{"compound": "tetragonal (P42/nmc) HfO2 with Si on 6.25% of the cation sites and Ti on 6.25% of the cation sites", "system": "stress-free, one quasi-random Hf28Si2Ti2O64 cell", "method": "r²SCAN+rVV10", "remark": "the tetragonal cell is distorted, and is tetragonal only on average", "mean Si charge state from Bader partitioning, positive for electron loss [e]": 3.32, "mean Hf charge state from Bader partitioning, positive for electron loss [e]": 2.74, "mean Ti charge state from Bader partitioning, positive for electron loss [e]": 2.37, "mean O charge state from Bader partitioning, positive for electron loss [e]": -1.38}